Simulation summary

According to r2SCAN on HSE06 geometries, a fluorine interstitial next to substitutional molybdenum on the indium site (F_{i}–Mo_{In}) in c-diindium trioxide (charge +1, spin 1/2, on the In site with 6 O at a mean 2.19 Å, about C1 symmetry, nucleus: Mo with 6 O at 1.85 to 2.18 Å and 1 F at 2.07 Å, part of the defect and with the most spin) (remark: not checked against measurements) has a quadrupole coupling constant e²qQ/h of ⁹⁵Mo of -4.71 MHz.